Formula & Case & Functional & Remark & Result \\
\hline
solid Ga2(C7H13N2)2(Me)4 (C7H13N2 has SMILES CC(C)[N-]C1=NCCC1) & molecular crystal, space group P21/c, Z = 2 in the primitive cell, hypothetical structure based on the Al analogue & rev-vdW-DF2 & this method missed its lab check on differences between like compounds; melting and decomposition are ignored; this method overstates metal-organics' vapor pressures, on average over tenfold; this functional's sublimation energies depend on the pseudopotentials & common logarithm of the equilibrium vapor pressure in Pa at 25 °C -0.8 \\
solid Ir(cod)(C5H5) & molecular crystal, space group P21/c, Z = 4 in the primitive cell, hypothetical structure based on the Co analogue & r²SCAN-D4//rev-vdW-DF2 & the same calculation in rev-vdW-DF2 missed its lab check on differences between like compounds; melting and decomposition are ignored; this method overstates metal-organics' vapor pressures, on average over tenfold & common logarithm of the equilibrium vapor pressure in Pa at 25 °C -0.3; common logarithm of the equilibrium vapor pressure in Pa at 50 °C 0.9; common logarithm of the equilibrium vapor pressure in Pa at 100 °C 2.9; common logarithm of the equilibrium vapor pressure in Pa at 150 °C 4.4; temperature at which the vapour pressure of the solid reaches 1 Torr 352 K \\